Calculated properties

Mg4Se3S (space group No. 215) was studied in PBEsol, where its shear modulus (VRH average) equals 15.68 GPa, its Hill Young's modulus EH equals 42.62 GPa, its ΔH_mix relative to MgSe (F-43m) and MgS (F-43m) equals 4.973 meV/atom, its ν_VRH equals 0.359, its polycrystalline longitudinal sound velocity equals 4.863 km/s and its vt (polycrystal) equals 2.280 km/s.

Sc2TeS (space group No. 160) was studied in PET-OMAD-S (machine-learned potential), where its shear modulus (VRH average) equals 54.51 GPa, its Hill Young's modulus EH equals 134.3 GPa, its stiffness matrix element C11 equals 143.6 GPa, its stiffness matrix element C12 equals 39.08 GPa, its stiffness matrix element C13 equals 58.20 GPa and its stiffness matrix element C33 equals 159.2 GPa.

Mo3Ti3Ge2Si (space group No. 189) was studied in SevenNet-l3i5 (machine-learned potential), where its shear modulus (VRH average) equals 61.32 GPa, its Hill Young's modulus EH equals 166.7 GPa, its stiffness matrix element C11 equals 285.0 GPa, its stiffness matrix element C12 equals 163.5 GPa, its stiffness matrix element C13 equals 159.7 GPa and its stiffness matrix element C33 equals 243.2 GPa.

Ni3CoTaZr (space group No. 160) was studied in PET-OMat-S (machine-learned potential), where its shear modulus (VRH average) equals 69.10 GPa, its Hill Young's modulus EH equals 184.5 GPa, its highest Γ-point phonon frequency of the simulation cell equals 359.6 1/cm, its ΔH_mix relative to ZrTaCo4 (F-43m) and ZrTaNi4 (F-43m) equals -4.089 meV/atom, its ν_VRH equals 0.335 and its polycrystalline longitudinal sound velocity equals 5.150 km/s.

Within PET-OMAD-S (machine-learned potential), Ga2CuPSe2 (space group No. 119) is found to have a shear modulus (VRH average) of 33.43 GPa, a Hill Young's modulus EH of 86.82 GPa, a ν_VRH of 0.299, a polycrystalline longitudinal sound velocity of 4.745 km/s, a vt (polycrystal) of 2.543 km/s and a ΘD (elastic) of 306.5 K.

Within SevenNet-0 (machine-learned potential), Sn6Cu5Au (space group No. 164) is found to have a shear modulus (VRH average) of 15.99 GPa, a Hill Young's modulus EH of 44.86 GPa, a stiffness matrix element C11 of 92.63 GPa, a stiffness matrix element C12 of 76.70 GPa, a stiffness matrix element C13 of 59.92 GPa and a stiffness matrix element C33 of 110.8 GPa.

In5AsP3Sb (space group No. 1) was studied in GFN1-xTB (tight binding), where its shear modulus (VRH average) equals 18.11 GPa, its Hill Young's modulus EH equals 49.34 GPa, its highest Γ-point phonon frequency of the simulation cell equals 338.8 1/cm, its ΔH_mix relative to In5As4Sb (I-4) and In5P4Sb (I-4) equals -10.36 meV/atom, its ν_VRH equals 0.362 and its hardness (Vickers, empirical estimate) equals 2.735 GPa.

Within PET-OMAD-S (machine-learned potential), Al4InScN6 (space group No. 8) is found to have a shear modulus (VRH average) of 79.50 GPa, a Hill Young's modulus EH of 206.8 GPa, a highest Γ-point phonon frequency of the simulation cell of 770.2 1/cm, a ΔH_mix relative to ScAl2N3 (Cm) and InAl2N3 (Cm) of 1.016 meV/atom, a ν_VRH of 0.301 and a polycrystalline longitudinal sound velocity of 8.245 km/s.

Within PET-OMAD-S (machine-learned potential), Lu2Sc4Al2N (space group I4/mmm) is found to have a shear modulus (VRH average) of 47.07 GPa, a Hill Young's modulus EH of 116.9 GPa, a highest Γ-point phonon frequency of the simulation cell of 462.3 1/cm, a ΔH_mix relative to Sc6Al2N (Fm-3m) and Lu6Al2N (Fm-3m) of 25.48 meV/atom, a ν_VRH of 0.242 and a polycrystalline longitudinal sound velocity of 4.984 km/s.

InCdRbI5Br (space group No. 1) was studied in r2SCAN, where its shear modulus (VRH average) equals 4.61 GPa, its Hill Young's modulus EH equals 12.23 GPa, its ΔH_mix relative to RbCdInBr6 (P312) and RbCdInI6 (P312) equals -0.914 meV/atom, its ν_VRH equals 0.325, its polycrystalline longitudinal sound velocity equals 2.034 km/s and its vt (polycrystal) equals 1.036 km/s.

Within PBEsol, lithium indium diselenide (space group No. 141) is found to have a shear modulus (VRH average) of 28.96 GPa, a Hill Young's modulus EH of 71.23 GPa, a stiffness matrix element C11 of 100.9 GPa, a stiffness matrix element C12 of 23.91 GPa, a stiffness matrix element C13 of 21.20 GPa and a stiffness matrix element C33 of 68.00 GPa.

Within MACE-MPA-0 (machine-learned potential), Th4CuAg3As4O4 (space group I-42m) is found to have a shear modulus (VRH average) of 54.89 GPa, a Hill Young's modulus EH of 141.2 GPa, a highest Γ-point phonon frequency of the simulation cell of 464.9 1/cm, a ΔH_mix relative to ThCuAsO (P4/nmm) and ThAgAsO (P4/nmm) of 12.00 meV/atom, a ν_VRH of 0.286 and a polycrystalline longitudinal sound velocity of 4.329 km/s.

Within PET-OMAD-S (machine-learned potential), In4AgCu3ZrHf3Mg4 (space group No. 160) is found to have a shear modulus (VRH average) of 27.21 GPa, a Hill Young's modulus EH of 73.99 GPa, a highest Γ-point phonon frequency of the simulation cell of 260.4 1/cm, a ΔH_mix relative to Mg4Hf4Cu3AgIn4 (P-43m) and Mg4Zr4Cu3AgIn4 (P-43m) of -1.251 meV/atom, a ν_VRH of 0.360 and a polycrystalline longitudinal sound velocity of 3.894 km/s.

Within PBEsol, SnSi6C (space group Cm) is found to have a shear modulus (VRH average) of 52.47 GPa, a Hill Young's modulus EH of 133.4 GPa, a ν_VRH of 0.271, a polycrystalline longitudinal sound velocity of 7.015 km/s, a vt (polycrystal) of 3.930 km/s and a ΘD (elastic) of 494.4 K.

Within PET-MAD-S 1.6 (machine-learned potential), Bi4Ga3InBa4 (space group No. 156) is found to have a shear modulus (VRH average) of 16.40 GPa, a Hill Young's modulus EH of 42.46 GPa, a stiffness matrix element C11 of 60.12 GPa, a stiffness matrix element C12 of 20.12 GPa, a stiffness matrix element C13 of 27.29 GPa and a stiffness matrix element C33 of 42.55 GPa.

Ni7Pt5 (space group No. 12) was studied in SevenNet-0 (machine-learned potential), where its shear modulus (VRH average) equals 61.80 GPa, its Hill Young's modulus EH equals 171.5 GPa, its ν_VRH equals 0.388, its polycrystalline longitudinal sound velocity equals 4.771 km/s, its vt (polycrystal) equals 2.044 km/s and its ΘD (elastic) equals 292.7 K.